Calculated properties

4H-SiC (P63mc) with O on 6.25% of the Si sites (3.0×10²¹ cm⁻³), periodic array of neutral dopants, site beside 4 C (quasi-cubic), at the undoped r2SCAN lattice, site symmetry m, no spin-orbit coupling by TASK on r2SCAN geometries (remark: not checked against measurements; the structure may be peculiar to so small a cell; another form is close in energy, and other methods may prefer it; one dopant per cell can't show mixed charge states) => free carriers per dopant in the host bands 0.00
bulk GaAs (F-43m) in which Hf substitutes for 6.25% of the Ga (N_Hf = 1.4×10²¹ cm⁻³), periodic dopants in the neutral charge state, lattice vectors of the r2SCAN-relaxed undoped host, spin-orbit effects omitted by HSE06 on r2SCAN geometries (remark: not checked against measurements; one dopant per cell can't show mixed charge states) => free carriers per dopant in the host bands 0.00
P-4m2 phase of Si3Ge with vanadium substituted for 2.08% of its silicon atoms (7.5×10²⁰ dopants per cm³), long-range-ordered alloy, q = 0 dopant with periodic images, nearest neighbors 2 Si and 2 Ge, r2SCAN lattice of the undoped host, site point group mm2, no SOC by TASK on r2SCAN geometries (remark: not checked against measurements; another form is close in energy, and other methods may prefer it; one dopant per cell can't show mixed charge states) => free carriers per dopant in the host bands 0.00
Zr-substituted anatase TiO2 (I41/amd) ([Zr] = 9.1×10²⁰ cm⁻³, 3.12% of Ti sites), periodic dopants in the neutral charge state, lattice vectors of the r2SCAN-relaxed undoped host, spin-orbit effects omitted by TASK on r2SCAN geometries (remark: not checked against measurements) => free carriers per dopant in the host bands 0.00
HfS2 (P-3m1) with 4.17% V substitution for Hf (6.2×10²⁰ cm⁻³), layered bulk, neutral dopants in a periodic supercell, undoped r2SCAN+rVV10 lattice parameters, without SOC by LAK on r2SCAN+rVV10 geometries (remark: not checked against measurements; one dopant per cell can't show mixed charge states) => free carriers per dopant in the host bands 0.00
AlSb:Si (F-43m, N_Si = 2.7×10²⁰ cm⁻³, 1.56% of Al sites), neutral dopants in a periodic supercell, lattice constants fixed at the undoped r2SCAN+rVV10 values, without SOC by LAK on r2SCAN geometries (remark: not checked against measurements; one dopant per cell can't show mixed charge states) => free carriers per dopant in the host bands 0.00
bulk InP (F-43m) in which Y substitutes for 6.25% of the In (N_Y = 1.2×10²¹ cm⁻³), neutral dopants in a periodic supercell, lattice constants fixed at the undoped r2SCAN+rVV10 values, without SOC by TASK on r2SCAN geometries (remark: not checked against measurements) => free carriers per dopant in the host bands 0.00
bulk AlN (P63mc) in which selenium occupies 2.78% of the nitrogen positions (impurity density 1.3×10²¹ cm⁻³), neutral dopants repeated periodically, r2SCAN lattice constants of the undoped host, site symmetry m (C_s), SOC neglected by LAK on r2SCAN geometries (remark: not checked against measurements; one dopant per cell can't show mixed charge states) => free carriers per dopant in the host bands 0.00
P-3m1 HfS2 doped with 3.1×10^20 cm^-3 Re on Hf sites (2.08% substitution), layered bulk, neutral dopants in a periodic supercell, undoped r2SCAN+rVV10 lattice parameters, without SOC by r2SCAN on r2SCAN+rVV10 geometries (remark: not checked against measurements; one dopant per cell can't show mixed charge states) => free carriers per dopant in the host bands 0.00
2H-phase WS2 (P63/mmc) with 6.25% substitution of Te for S (dopant density 2.3×10²¹ cm⁻³), layered bulk, neutral dopants in a periodic supercell, undoped r2SCAN+rVV10 lattice parameters, without SOC by LAK on r2SCAN+rVV10 geometries (remark: not checked against measurements) => free carriers per dopant in the host bands 0.00
MgZnO2 (Pmc21) with Ge replacing 12.5% of the Mg atoms, i.e. 2.6×10²¹ Ge atoms per cm³, neutral dopants arranged periodically in an ordered alloy, fixed undoped r2SCAN cell, without spin-orbit interaction by HSE06 on r2SCAN geometries (remark: not checked against measurements; the host is distorted throughout the cell; one dopant per cell can't show mixed charge states) => free carriers per dopant in the host bands 0.00